First-principles data

1. indium phosphide, phosphorus-site gallium (Ga_P), charge -1, spin 1/2, about C1 symmetry, nucleus: In with 1 Ga at 2.55 Å and 3 P at 2.57 to 2.62 Å, 2.55 Å from the atom with the most spin: HSE06 spin-up minus spin-down electron count in the atom's Voronoi cell 0.046 electrons, site-projected net spin of s character (PAW sphere) 0.010 electrons, atomic p spin population ρp (PAW sphere) 0.035 electrons, d contribution to the site's PAW-sphere spin magnetisation 0.008 electrons